First-principles data

Cd2Mn2SSe3 [P1]
functional: DFT-PBEsol
magnetic moment: 0.0 μ_B/atom

tetragonal FeCo2Cd [P4/mmm]
functional: PBEsol+SOC
magnetic moment: 1.4 μ_B/atom

orthorhombic FeCo3B2 [Fmm2]
functional: SOGGA
magnetic moment: 0.9 μ_B/atom

rhombohedral Mn2Fe3Pt3 [R-3m]
functional: vdW-DF2
remark: not the ground state
magnetic moment: 1.9 μ_B/atom

tetragonal C12H36Br2P4Tc [I-42m], at 1 GPa
functional: r²SCAN+rVV10
magnetic moment: 0.0 μ_B/atom

orthorhombic FeCo3 [Pmmn], at 7.5 GPa
functional: DFT-PBEsol
magnetic moment: 1.0 μ_B/atom

FeIr4In3 [P4/mmm], on the lattice of FeIr4Al3
functional: WC
magnetic moment: 0.5 μ_B/atom

triclinic Co4FePtNi12 [P-1], +2% uniaxial strain along [100], other dimensions held
functional: DFT-PBEsol
magnetic moment: 1.0 μ_B/atom

MgV2P2O10 [C2/m], +2% uniaxial strain along [010]
functional: DFT-PBEsol
magnetic moment: 0.1 μ_B/atom

orthorhombic Co3Ga [Immm]
functional: AM05
magnetic moment: 1.1 μ_B/atom

CrSn2 [P6222], +0.75% biaxial strain in the (0001) plane
functional: r²SCAN+SOC
magnetic moment: 1.0 μ_B/atom

MnFeHfSi2 [I-4m2]
functional: DFT-PBEsol
magnetic moment: 0.6 μ_B/atom

tetragonal Fe5PtCoNi3 [P4mm], -1.6% biaxial strain in the (001) plane
functional: DFT-PBEsol
magnetic moment: 1.7 μ_B/atom

monoclinic Ce2CuAgO2S2 [P21/m]
functional: optPBE-vdW
magnetic moment: 0.2 μ_B/atom

α-nickel(II) molybdate, +0.8% biaxial strain in the (001) plane
functional: DFT-HSE06
magnetic moment: 0.3 μ_B/atom

rhombohedral NaGdO2 [R-3m]
functional: HLE17
magnetic moment: 1.8 μ_B/atom